According to PBEsol, In6N2P2SbAs (space group P1, no. 1) has a transverse speed of sound in a polycrystal of 2.262 km/s and an elastic Debye temperature of 264.5 K.

At the PBEsol level, TaNbAs2O10 (space group Amm2, no. 38) shows a transverse speed of sound in a polycrystal of 2.573 km/s and an elastic Debye temperature of 351.3 K.

According to PBEsol, MgNiSc2 intermetallic (space group P4/mmm, no. 123) has a transverse speed of sound in a polycrystal of 3.195 km/s and an elastic Debye temperature of 402.3 K.

At the PET-OMat-S (machine-learned potential) level, Sr4Se3S (space group Pm-3m, no. 221) shows a transverse speed of sound in a polycrystal of 2.596 km/s and an elastic Debye temperature of 274.1 K.

At the HSE06 level, ReRh2 (space group Immm) shows a transverse speed of sound in a polycrystal of 3.550 km/s and an elastic Debye temperature of 491.0 K.

At the PBEsol level, Sr4Au4Bi3Sb (strontium gold bismuth antimonide) (space group P-43m, no. 215) shows a transverse speed of sound in a polycrystal of 1.501 km/s and an elastic Debye temperature of 163.3 K.

According to PBEsol, InGa2Sb3 (indium gallium antimonide) (space group Cmc21, no. 36) has a transverse speed of sound in a polycrystal of 2.153 km/s and an elastic Debye temperature of 228.5 K.

According to PET-OMAD-S (machine-learned potential), Ti2IrPtGe2 (space group P-4m2) has a transverse speed of sound in a polycrystal of 1.923 km/s and an elastic Debye temperature of 250.6 K.

At the PBEsol level, Cu2In2STeSe2 (space group C2) shows a transverse speed of sound in a polycrystal of 2.001 km/s and an elastic Debye temperature of 230.5 K.

According to r2SCAN, Cu2InBS4 (space group I-4, no. 82) has a transverse speed of sound in a polycrystal of 2.928 km/s and an elastic Debye temperature of 376.0 K.

According to rVV10+SOC, Mg2Cd2STe3 (space group Pmm2, no. 25) has a transverse speed of sound in a polycrystal of 1.714 km/s and an elastic Debye temperature of 180.2 K.

At the PBEsol level, Mo2SiGe (space group Cmmm) shows a transverse speed of sound in a polycrystal of 2.658 km/s and an elastic Debye temperature of 364.2 K.

At the SevenNet-0 (machine-learned potential) level, CuAlSeS (space group Cm) shows a transverse speed of sound in a polycrystal of 2.281 km/s and an elastic Debye temperature of 278.9 K.

According to rVV10, Tl3TeBr (space group C2/m, no. 12) has a transverse speed of sound in a polycrystal of 0.782 km/s and an elastic Debye temperature of 79.12 K.

According to PET-OMAD-S (machine-learned potential), HfTi3Rh4As4 (space group P-43m) has a transverse speed of sound in a polycrystal of 2.590 km/s and an elastic Debye temperature of 337.3 K.

At the PBEsol level, Ga4Al2P3As3 (space group P-4m2, no. 115) shows a transverse speed of sound in a polycrystal of 3.307 km/s and an elastic Debye temperature of 393.6 K.

According to BEEF-vdW, TaPt intermetallic (space group Cmcm, no. 63) has a transverse speed of sound in a polycrystal of 1.631 km/s and an elastic Debye temperature of 213.9 K.

According to LDA, CuAgHgSiTe4 (space group I-4, no. 82) has a transverse speed of sound in a polycrystal of 1.717 km/s and an elastic Debye temperature of 188.0 K.

According to PBEsol, KNaIn2Br4 (potassium sodium indium bromide) (space group P2/m, no. 10) has a transverse speed of sound in a polycrystal of 1.387 km/s and an elastic Debye temperature of 144.6 K.

At the PBEsol level, Rh2Bi2SeS (space group P21) shows a transverse speed of sound in a polycrystal of 2.467 km/s and an elastic Debye temperature of 302.4 K.

According to LDA, Mg3GeC2N6 (space group C2/m, no. 12) has a transverse speed of sound in a polycrystal of 3.077 km/s and an elastic Debye temperature of 460.1 K.

At the PET-MAD-S 1.6 (machine-learned potential) level, PdPt3Ge4 (palladium platinum germanide) (space group Pm, no. 6) shows a transverse speed of sound in a polycrystal of 2.002 km/s and an elastic Debye temperature of 263.3 K.

According to PET-OMat-S (machine-learned potential), Pd4In3GaSn4 (space group P-43m) has a transverse speed of sound in a polycrystal of 1.395 km/s and an elastic Debye temperature of 166.6 K.

At the PET-OMAD-S (machine-learned potential) level, Ba5Sb2P2 (space group Cc) shows a transverse speed of sound in a polycrystal of 1.653 km/s and an elastic Debye temperature of 167.5 K.